Simulation summary

- beta-Si3N4 [P63/m], C on Si's site next to interstitial H, charge 0, spin 1/2, about Cs symmetry, nucleus: N with 1 C at 1.44 Å and 2 Si at 1.77 Å, 1.44 Å from the atom with the most spin: HSE (remark: this charge is never the stable one) isotropic part of the nitrogen-14 hyperfine tensor -2.09 MHz, axial part b of the ¹⁴N hyperfine interaction (A∥ = a_iso + 2b) 4.45 MHz, N↑ − N↓ in the atom's Voronoi cell 0.081 electrons, p-orbital spin population in the atom's PAW sphere 0.036 electrons